{"compound": "zinc blende ZnO with Li on 8.33% of the cation sites and compensating vacancies on 4.17% of the O sites", "system": "stress-free, one quasi-random Zn44Li4O46 cell", "method": "r2SCAN+rVV10", "volume per cation [Å3]": 23.46}
{"compound": "amorphous In-Ga oxide (In:Ga = 1:5)", "system": "O atom (bonded to 3 Ga; 3.06 Å from the defect) (the higher in shift of 2 such) at an O vacancy (charge 0; the missing O was bonded to 1 In and 2 Ga; nearest metals In at 1.8 Å, Ga at 1.8 Å, Ga at 3.0 Å, Ga at 3.1 Å and Ga at 3.5 Å)", "method": "r2SCAN meta-GGA", "remark": "not checked against measurements; a learned potential made the glass; with the core hole its sign may differ", "initial-state O 1s core-level shift (CLS) from the mean O binding energy in the defect-free film [eV]": 0.43, "O 1s BE shift (initial state only, same atom, defective minus pristine) [eV]": -0.09}
{"compound": "the reaction Ru(C2H5)Cp(CO)2* → Ru(C2H4)Cp(CO)2* + H* on Ru(0001)", "method": "harmonic transition-state theory on optB88-vdW//rev-vdW-DF2", "remark": "the same calculation in rev-vdW-DF2 missed its lab check on barriers; a ligand is bound by another atom than usual; an adsorbate's ring lies on the surface, and has nearly left its metal", "300 °C reverse rate constant per site at unit coverages, log10(k/s⁻¹)": -6.2}
{"compound": "Ga1 N1", "system": "B-Mn pair (B_Ga–Mn_Ga), charge +1, spin 3/2, about C1 symmetry, nucleus: Ga with 4 N at 1.93 to 2.00 Å, 3.11 Å from the atom with the most spin", "method": "PBEsol on HSE06 geometries", "remark": "the isotropic part lacks core polarization", "A_iso(⁶⁹Ga) [MHz]": 20.8, "Ga-69 dipolar hyperfine constant A_dip (A∥ = A_iso + 2A_dip) [MHz]": 1.84}
{"compound": "monoclinic HfO2", "space_group": "P21/c", "system": "W-vacancy pair (W_Hf–Va_O), defect charge -1, S = 3/2, O position (3 × Hf, d_avg = 2.08 Å), ~C1 point symmetry", "method": "r2SCAN on HSE06 geometries", "total spin population on the Hf atoms [electrons]": 0.27, "total spin population on the O atoms [electrons]": 0.62, "total spin population on the W atoms [electrons]": 2.10}
{"compound": "clean (110) facet of NiAl", "system": "ordered monolayer of the sulfonic acid C12H26O3S (R-SO3H → RSO3* + ½ H2, R = dodecyl), areal density 3.46 nm⁻², 2-molecule supercell", "method": "r2SCAN+rVV10 on rev-vdW-DF2 geometries", "remark": "this kind of calculation missed its lab check; such changes were mostly too negative", "work function difference (coated minus uncoated) [eV]": -0.73}
{"compound": "monoclinic ZrO2", "space_group": "P21/c", "system": "C on O's site next to Nb on Zr's site, charge +3, on the O site with 3 Zr at 2.05 to 2.16 Å", "method": "r2SCAN meta-GGA", "average net Bader charge of 2 oxygen atoms at a distance of 3.3 Å from the defect centre [e]": -1.33, "Bader charge on a single Zr atom at 3.3 Å from the defect centre [e]": 2.65, "average net Bader charge of 2 oxygen atoms at a distance of 3.4 Å from the defect centre [e]": -1.31, "Bader charge on a single O atom at 3.5 Å from the defect centre [e]": -1.36, "Bader charge on a single Zr atom at 3.5 Å from the defect centre [e]": 2.69}
{"compound": "diamond (C)", "system": "Be-O pair (Be_C–O_C), charge -1, spin 1/2, about Cs symmetry, nucleus: Be with 1 O at 1.62 Å and 3 C at 1.64 to 1.65 Å, part of the defect, 2.75 Å from the atom with the most spin", "method": "HSE06 hybrid DFT", "A_iso(⁹Be) [MHz]": -0.16, "⁹Be anisotropic hyperfine parameter b (A∥ = a + 2b) [MHz]": -0.53, "C_Q(⁹Be) [MHz]": 1.74, "quadrupole asymmetry parameter": 0.05, "local spin population from Voronoi analysis [electrons]": 0.002}
{"compound": "clean Pt(111) surface", "system": "adsorbed atomic H, coverage 0.94 × 10¹⁴ cm⁻²", "method": "r2SCAN on r2SCAN+rVV10 geometries", "electron work function (EWF) with adsorbate [eV]": 5.76}
{"compound": "freestanding (010)-oriented film of θ-phase Al2O3 (C2/m, 7 cation layers thick)", "system": "indexed with a = 11.8 Å, b = 2.9 Å, c = 5.6 Å, no adsorbates", "method": "one-shot HSE06 on r2SCAN+rVV10 orbitals and geometries", "remark": "not checked against measurements; the k-mesh can miss a band edge", "average electron affinity (EA) of the top and bottom surfaces [eV]": 3.47}
{"compound": "ordered Ga0.125Al0.875N", "space_group": "Cm", "system": "Ir atom occupying a Ga lattice site (Ir_Ga), chemically ordered alloy", "method": "r2SCAN meta-GGA", "nearest-neighbour distance d_NN of Ir (neighbour: N), charge -1 [Å]": 2.09, "iridium displacement from the lattice site in the -1 charge state [Å]": 0.16, "nearest-neighbour distance d_NN of Ir (neighbour: N), charge -2 [Å]": 2.04, "iridium displacement from the lattice site in the -2 charge state [Å]": 0.48, "nearest-neighbour distance d_NN of Ir (neighbour: N), charge -3 [Å]": 2.04, "iridium displacement from the lattice site in the -3 charge state [Å]": 0.54}
{"compound": "wurtzite ZnS with 4.17% Cd on the cation sublattice", "system": "fully relaxed Zn46Cd2S48 supercell, one special quasi-random structure", "method": "r2SCAN+rVV10", "remark": "not checked against measurements", "ε_11^S (static, ⊥ c)": 8.20, "ε_∥(0) for E ∥ c at fixed strain": 8.68, "high-frequency dielectric constant perpendicular to the c axis": 5.40, "ε_zz^∞ (z ∥ c)": 5.51}